compound & system & functional & remark & result \\
\hline
Ag in place of one Rh atom in the top plane of the stepped Rh(211) surface & - & BEEF-vdW on rescaled rev-vdW-DF2 geometries & the same calculation in rev-vdW-DF2 missed its lab check on pure metals & substitution energy of Ag for Rh relative to bulk Ag and bulk Rh -0.39 eV; segregation energy ΔE$_{seg}$ referenced to a like site 4.5 Å beneath the surface (negative values favour this site) -1.54 eV \\
tetragonal MoSi$_{2}$(110) surface (Mo/Si-terminated) containing one Cl-on-Si point defect at a depth of 2.3 Å & - & r2SCAN+rVV10 on rescaled rev-vdW-DF2 geometries & the same calculation in rev-vdW-DF2 missed its lab check on pure metals & substitution energy of Cl for Si (Cl referenced to gas-phase HCl minus ½ H$_{2}$, Si to solid Si) 3.96 eV; segregation energy ΔE$_{seg}$ referenced to a like site 4.5 Å beneath the surface (negative values favour this site) -0.29 eV \\
Mg substituting for one Ru atom at a depth of 4.6 Å in Ru(10-10) & - & r2SCAN+rVV10 on rescaled rev-vdW-DF2 geometries & the same calculation in rev-vdW-DF2 missed its lab check on pure metals & substitution energy of Mg for Ru relative to bulk Mg and bulk Ru 0.68 eV \\
Hf in place of one Si atom 2.5 Å below the Ni/Si-terminated NiSi(111) surface & axes b < a < c & rev-vdW-DF2 & this method missed its lab check on pure metals & substitution energy of Hf for Si relative to bulk Hf and bulk Si 0.20 eV; segregation energy ΔE$_{seg}$ referenced to a like site 4.9 Å beneath the surface (negative values favour this site) -0.32 eV \\